Task: estimate the TM result for a neutral P vacancy in PBr5 (space group Pbcm) (48-atom cell).
Answer: total magnetization of the cell 1 μB and largest local spin magnetic moment μ_spin 0.226 μB

Task: estimate the DFT-LDA result for a neutral indium vacancy (site 1 of 2) in AsGa6In2N7 (space group P3m1) (48-atom cell) (remark: doubtful: the moment doesn't fit the electron count, so bands are partly filled on this k-mesh).
Answer: total magnetization of the cell 1.825 μB and largest local spin magnetic moment μ_spin 0.508 μB

Task: estimate the WC result for a neutral chlorine vacancy (site 3 of 4) in Cl4CuLi3 (space group R3m) (32-atom cell).
Answer: total magnetization of the cell 1 μB and largest local spin magnetic moment μ_spin 0.210 μB

Q: What does DFT (PBEsol) give for an arsenic substitutional on magnesium in MgO (magnesia) (1 in 27) (remark: doubtful)?
A: The total magnetization of the cell is 0.333 μB and the largest local spin magnetic moment μ_spin is 0.108 μB.

Q: What does DFT (PBEsol) give for neutral fluorine in an interstitial position in Hf2LaNaO6 (space group Imm2) (30-atom cell)?
A: The total magnetization of the cell is 1 μB and the largest local spin magnetic moment μ_spin is 0.445 μB.

Q: What does DFT (PBEsol) give for an iron substitutional on zinc in SeZn4Zr3 (space group I4/mcm) (1 in 16) (remark: doubtful)?
A: The total magnetization of the cell is 0.855 μB.

Q: What does HSE06 hybrid DFT give for an arsenic substitutional on sulfur (site 2 of 4) in MgS2Se2Zn3 (space group P3m1) (1 in 12) (remark: doubtful: the k-mesh, or the interpolation on it, may be too coarse)?
A: The total magnetization of the cell is 0.000 μB and the largest local spin magnetic moment μ_spin is 0.000 μB.

Task: estimate the AM05 result for P substituting for C (site 2 of 8) in Ti3Si5C8 (space group P3m1) (3.12% P).
Answer: total magnetization of the cell 1 μB and largest local spin magnetic moment μ_spin 0.216 μB

Task: estimate the DFT (PBEsol) result for a cadmium substitutional on silver in AgBiCaSr (space group F-43m) (1 in 8) (remark: doubtful).
Answer: total magnetization of the cell 0.185 μB and largest local spin magnetic moment μ_spin 0.024 μB

Task: estimate the r2SCAN meta-GGA result for a tellurium substitutional on bromine in a sheet of CuC2NH2Br (25% Te) (remark: doubtful).
Answer: total magnetization of the cell 0.333 μB and largest local spin magnetic moment μ_spin 0.078 μB

Task: estimate the DFT (PBEsol) result for neutral interstitial fluorine in B3Be3F4NaO9Sr3 (space group R3m) (46-atom cell).
Answer: total magnetization of the cell 0.993 μB and largest local spin magnetic moment μ_spin 0.185 μB

Task: estimate the DFT (PBEsol) result for a neutral zinc vacancy (site 3 of 4) in Mg3S2Se5Zn4 (space group R3m) (42-atom cell) (remark: doubtful: the moment doesn't fit the electron count, so bands are partly filled on this k-mesh).
Answer: total magnetization of the cell 1 μB and largest local spin magnetic moment μ_spin 0.169 μB